Computed values

1. (V_O + H) complex near the SiO2/Si0.75Ge0.25(001) interface with Si0.75Ge0.25 coherently strained to Si, 0.4 Å into the amorphous SiO2 from interface 1: HISS (remark: one site in one model; its depth differs with its charge; not checked against measurements) passivation reaction energy relative to H2 molecules, with the Fermi level at Si0.75Ge0.25 midgap (negative if exothermic) 0.77 eV